Within DFT-HSE06, rhombohedral sodium yttrium neptunium selenide (Na4Y3NpSe8) [No. 166] is found to have a calculated bandgap of 1.96 eV. Within DFT-HSE06, monoclinic sodium copper rhodium oxide (Na2CuRhO4) [No. 10] is found to have a calculated bandgap of 0.45 eV. Within r²SCAN+rVV10, monoclinic Lu(OH)2Cl [No. 11] is found to have an absolute value of the nuclear quadrupole coupling constant of chlorine of 10.9 MHz and a highest ν_NQR(Cl) of 5.66 MHz. Within r²SCAN+rVV10, triclinic C28H34N4O2 [No. 2] is found to have a conduction-band effective mass along a of 2.4 mₑ.